transition-state theory on rev-vdW-DF2//r²SCAN+rVV10 gives HfCl4 adsorbed on a full inhibitor layer of octylphosphonic acid (bound by OctPO3H2 + OH* → PC8H18O3* + H2O; 4.1 per nm²) on amorphous SiO2 with 4.1 OH per nm² (1.45 nm² cell, gas at 10 Pa) (remark: not checked against measurements; one patch of a glass that a learned potential made; the slab has a lower form; with estimated vibrations) a log10 of the equilibrium fractional coverage of the molecular (non-dissociated) precursor state at 250 °C, ignoring its reactions of -9.3. transition-state theory on r²SCAN+rVV10 gives (1-ethyl-1,4-cyclohexadiene)(ethylbenzene)ruthenium adsorbed on a full inhibitor layer of aniline (bound by aniline → C6H6N* + ½ H2; 5.4 per nm²), less one molecule per cell, on bare Cu(111) (1.48 nm² cell, gas at 10 Pa) (remark: not checked against measurements; with estimated vibrations) a log10 of the equilibrium fractional coverage of the molecular (non-dissociated) precursor state at 250 °C, ignoring its reactions of -9.3. transition-state theory on rev-vdW-DF2//r²SCAN+rVV10 predicts that tricarbonyl(trimethylenemethane)ruthenium adsorbed on a full inhibitor layer of diethyl sulfide (bound by Et2S → C2H5S* + C2H5*; 2.5 per nm²) on bare Ru(0001) (1.57 nm² cell, gas at 10 Pa) (remark: not checked against measurements; with estimated vibrations) has a log10 of the equilibrium fractional coverage of the molecular (non-dissociated) precursor state at 250 °C, ignoring its reactions of -8.8. transition-state theory on rev-vdW-DF2//r²SCAN+rVV10 predicts that hydridodimethylaluminium adsorbed on a full inhibitor layer of aniline (bound by aniline → C6H6N* + ½ H2; 4.5 per nm²), less one molecule per cell, on clean (100) surface of TiN (1.78 nm² periodic slab, gas held at 10 Pa) (remark: not checked against measurements; with estimated vibrations) has a log10 of the equilibrium fractional coverage of the molecular (non-dissociated) precursor state at 250 °C, ignoring its reactions of 0.0. transition-state theory on rev-vdW-DF2//r²SCAN+rVV10 gives MoO2Cl2 adsorbed on a full inhibitor layer of bis(dimethylamino)dimethylsilane (bound by SiMe2(NMe2)2 → SiC4H12N* + C2H6N*; 1.3 per nm²) on bare cubic TaN(100), distorted (1.54 nm² periodic slab, gas held at 10 Pa) (remark: not checked against measurements; its electronic state is in doubt; the ideal slab's distortion is peculiar to this cell; with estimated vibrations) a log10 of the equilibrium fractional coverage of the molecular (non-dissociated) precursor state at 400 °C, ignoring its reactions of 0.0. transition-state theory on HSE06-D3(BJ)//r²SCAN+rVV10 predicts that MoO2Cl2 adsorbed on a full inhibitor layer of trimethoxy(phenyl)silane (bound by SiPh(OMe)3 + H* → SiC8H11O2* + CH4O; 1.8 per nm²), less one molecule per cell, on amorphous Al2O3 surface with an OH density of 7.2 nm⁻² (1.11 nm² periodic slab, gas held at 10 Pa) (remark: not checked against measurements; one patch of a glass that a learned potential made; the slab has a lower form; with estimated vibrations) has a log10 of the equilibrium fractional coverage of the molecular (non-dissociated) precursor state at 400 °C, ignoring its reactions of -2.1. transition-state theory on HSE06-D3(BJ)//r²SCAN+rVV10 predicts that RuO4 adsorbed on amorphous InGaZnO4 surface with an OH density of 6.9 nm⁻² (1.16 nm² periodic slab, gas held at 10 Pa) (remark: not checked against measurements; one patch of a glass that a learned potential made; the slab has a lower form) has a log10 of the equilibrium fractional coverage of the molecular (non-dissociated) precursor state at 250 °C, ignoring its reactions of -5.7. transition-state theory on rev-vdW-DF2//r²SCAN+rVV10 predicts that H2 adsorbed on a full inhibitor layer of methanethiol (bound by MeSH → CH3S* + ½ H2; 8.1 per nm²) on clean (110) surface of tungsten (1.48 nm² periodic slab, gas held at 10 Pa) (remark: r2SCAN+rVV10 missed its lab check on layers' densities and losses) has a log10 of the equilibrium fractional coverage of the molecular (non-dissociated) precursor state at 250 °C, ignoring its reactions of -8.0. transition-state theory on rev-vdW-DF2//r²SCAN+rVV10 gives (1-ethyl-1,4-cyclohexadiene)(ethylbenzene)ruthenium adsorbed on bare C54-TiSi2(001) (1.57 nm² cell, gas at 10 Pa) (remark: not checked against measurements; the adsorbed molecule has a nearly broken bond; the slab has a lower form) a log10 of the equilibrium fractional coverage of the molecular (non-dissociated) precursor state at 250 °C, ignoring its reactions of 0.0. transition-state theory on optB88-vdW//r²SCAN+rVV10 predicts that H2 adsorbed on amorphous HfO2 with 6.7 OH per nm² after the reaction O-H* + Ru(EtCp)(dmpd) → O-Ru(EtCp)* + Hdmpd (1.19 nm² periodic slab, gas held at 10 Pa) (remark: not checked against measurements; one patch of a glass that a learned potential made; the reference surface relaxed to a lower form) has a log10 of the equilibrium fractional coverage of the molecular (non-dissociated) precursor state at 250 °C, ignoring its reactions of -9.6. transition-state theory on ωB97M-V//r²SCAN+rVV10 predicts that bis(ethylcyclopentadienyl)ruthenium adsorbed on Ge(100)-2×1:H, with a single H on every dimer atom (1.28 nm² periodic slab, gas held at 10 Pa) (remark: not checked against measurements) has a log10 of the equilibrium fractional coverage of the molecular (non-dissociated) precursor state at 250 °C, ignoring its reactions of -6.4. transition-state theory on optB88-vdW//r²SCAN+rVV10 predicts that tricarbonyl(trimethylenemethane)ruthenium adsorbed on a full inhibitor layer of ethanol (bound by EtOH → C2H5O* + ½ H2; 5.9 per nm²), less one molecule per cell, on clean (110) surface of molybdenum (1.54 nm² periodic slab, gas held at 10 Pa) (remark: not checked against measurements; it binds more strongly between the inhibitors; the reference layer relaxed to a lower form; with estimated vibrations) has a log10 of the equilibrium fractional coverage of the molecular (non-dissociated) precursor state at 250 °C, ignoring its reactions of -10.2.